r²SCAN predicts that Zr2Ag2Al [Cmmm] has an absorption cross section per unit volume of a small sphere in water from 400 to 700 nm of 15 μm²/μm³ and an absorption cross section per unit volume of a small sphere in water from 700 to 1350 nm of 5.0 μm²/μm³.
r²SCAN gives Mg4In3Sn2 [P-1, No. 2] an absorption cross section per unit volume of a small sphere in water from 400 to 700 nm of 6.0 μm²/μm³ and an absorption cross section per unit volume of a small sphere in water from 700 to 1350 nm of 1.9 μm²/μm³.
r²SCAN predicts that La2PdGe3 [Pmm2, No. 25] has an absorption cross section per unit volume of a small sphere in water from 400 to 700 nm of 14 μm²/μm³ and an absorption cross section per unit volume of a small sphere in water from 700 to 1350 nm of 5.4 μm²/μm³.
r²SCAN predicts that Ba2PdPt2 [C2/c, No. 15] has an absorption cross section per unit volume of a small sphere in water from 400 to 700 nm of 15 μm²/μm³ and an absorption cross section per unit volume of a small sphere in water from 700 to 1350 nm of 5.8 μm²/μm³.
r²SCAN predicts that Zr2CoAl3 [P6_3/mmc, No. 194] has an absorption cross section per unit volume of a small sphere in water from 400 to 700 nm of 14 μm²/μm³ and an absorption cross section per unit volume of a small sphere in water from 700 to 1350 nm of 5.1 μm²/μm³.
r²SCAN predicts that LaMgNi8B2 [P6/mmm, No. 191] has an absorption cross section per unit volume of a small sphere in water from 400 to 700 nm of 19 μm²/μm³ and an absorption cross section per unit volume of a small sphere in water from 700 to 1350 nm of 4.0 μm²/μm³.
r²SCAN predicts that Ba2AgAu3 [Fmmm, No. 69] has an absorption cross section per unit volume of a small sphere in water from 400 to 700 nm of 26 μm²/μm³ and an absorption cross section per unit volume of a small sphere in water from 700 to 1350 nm of 10 μm²/μm³.
r²SCAN gives Ba3Ag3Al8 [Immm] an absorption cross section per unit volume of a small sphere in water from 400 to 700 nm of 14 μm²/μm³ and an absorption cross section per unit volume of a small sphere in water from 700 to 1350 nm of 6.0 μm²/μm³.
r²SCAN predicts that TaFeP [Pnma, No. 62] has an absorption cross section per unit volume of a small sphere in water from 400 to 700 nm of 10 μm²/μm³ and an absorption cross section per unit volume of a small sphere in water from 700 to 1350 nm of 2.7 μm²/μm³.
r²SCAN gives TiTaSi2As2 [P4mm] an absorption cross section per unit volume of a small sphere in water from 400 to 700 nm of 6.9 μm²/μm³ and an absorption cross section per unit volume of a small sphere in water from 700 to 1350 nm of 4.6 μm²/μm³.
r²SCAN predicts that Fe2B3 [P6_3/mmc, No. 194] has an absorption cross section per unit volume of a small sphere in water from 400 to 700 nm of 10 μm²/μm³ and an absorption cross section per unit volume of a small sphere in water from 700 to 1350 nm of 4.8 μm²/μm³.
r²SCAN predicts that SrRuGa2 [R-3m, No. 166] has an absorption cross section per unit volume of a small sphere in water from 400 to 700 nm of 20 μm²/μm³ and an absorption cross section per unit volume of a small sphere in water from 700 to 1350 nm of 3.9 μm²/μm³.
r2SCAN+rVV10 predicts that Y2InBi [Cmcm, No. 63] has an absorption cross section per unit volume of a small sphere in water from 400 to 700 nm of 15 μm²/μm³ and an absorption cross section per unit volume of a small sphere in water from 700 to 1350 nm of 5.5 μm²/μm³.
r²SCAN predicts that YNi5Sn2 [Immm, No. 71] has an absorption cross section per unit volume of a small sphere in water from 400 to 700 nm of 21 μm²/μm³ and an absorption cross section per unit volume of a small sphere in water from 700 to 1350 nm of 5.0 μm²/μm³.
r²SCAN predicts that Ni6Cu5Sb [P2/m] has an absorption cross section per unit volume of a small sphere in water from 400 to 700 nm of 20 μm²/μm³ and an absorption cross section per unit volume of a small sphere in water from 700 to 1350 nm of 4.6 μm²/μm³.
r²SCAN predicts that WRh5 [Amm2, No. 38] has an absorption cross section per unit volume of a small sphere in water from 400 to 700 nm of 7.7 μm²/μm³ and an absorption cross section per unit volume of a small sphere in water from 700 to 1350 nm of 2.4 μm²/μm³.
r²SCAN predicts that Y6CO3N2 [C2/m] has an absorption cross section per unit volume of a small sphere in water from 400 to 700 nm of 14 μm²/μm³ and an absorption cross section per unit volume of a small sphere in water from 700 to 1350 nm of 39 μm²/μm³.
r2SCAN+rVV10 predicts that InHfTe2 [P-3m1, No. 164] has an absorption cross section per unit volume of a small sphere in water from 400 to 700 nm of 17 μm²/μm³ and an absorption cross section per unit volume of a small sphere in water from 700 to 1350 nm of 6.8 μm²/μm³.
r²SCAN gives SrYMg6 [Amm2, No. 38] an absorption cross section per unit volume of a small sphere in water from 400 to 700 nm of 25 μm²/μm³ and an absorption cross section per unit volume of a small sphere in water from 700 to 1350 nm of 4.4 μm²/μm³.
r²SCAN gives Ag5Au [Amm2, No. 38] an absorption cross section per unit volume of a small sphere in water from 400 to 700 nm of 45 μm²/μm³ and an absorption cross section per unit volume of a small sphere in water from 700 to 1350 nm of 0.81 μm²/μm³.
r²SCAN predicts that Ca3Pd2Zn7 [R-3m, No. 166] has an absorption cross section per unit volume of a small sphere in water from 400 to 700 nm of 29 μm²/μm³ and an absorption cross section per unit volume of a small sphere in water from 700 to 1350 nm of 3.2 μm²/μm³.
r²SCAN predicts that Pd6Cu2Zn [Fmmm, No. 69] has an absorption cross section per unit volume of a small sphere in water from 400 to 700 nm of 21 μm²/μm³ and an absorption cross section per unit volume of a small sphere in water from 700 to 1350 nm of 4.4 μm²/μm³.
r²SCAN predicts that CoRuSi [P4/nmm, No. 129] has an absorption cross section per unit volume of a small sphere in water from 400 to 700 nm of 14 μm²/μm³ and an absorption cross section per unit volume of a small sphere in water from 700 to 1350 nm of 5.0 μm²/μm³.
r²SCAN gives La2Pt4InSn [P-3m1] an absorption cross section per unit volume of a small sphere in water from 400 to 700 nm of 22 μm²/μm³ and an absorption cross section per unit volume of a small sphere in water from 700 to 1350 nm of 6.1 μm²/μm³.